Simulation summary

Calculations on hafnium(III) iodide (#193) (relaxed using the r2SCAN functional) with PBEsol + Boltzmann transport with a constant mean free path (remark: the same calculation in r2SCAN missed its lab check; without dispersion, so weakly bound layers or chains may lie too far apart; so anisotropic that a polycrystal's value can lie far from the mean) yield an apparent carrier density from the size of the mean Hall coefficient at 295 K of 0.183 ×10²² cm⁻³ and a Hall mobility at 295 K per nm of mean free path of 6.40 cm²/(V s).
With PBEsol, we obtain for vacancy-compensated Ca-doped Pca2₁ Hf₀.₅Zr₀.₅O₂, Ca on 3.12% of cation sites and vacancies on 1.56% of O sites (0 GPa, Zr₁₆Hf₁₅CaO₆₃ quasirandom supercell, single configuration) (remark: not checked against measurements) a Hill bulk modulus of 209 GPa and a Hill shear modulus of 101 GPa.